1. zinc-blende AlAs in F-43m, (110) surface, 10.1 Å film: GGA-PBE ionization potential 5.3 eV [lab value: AlAs (F-43m): ionisation energy 6 eV]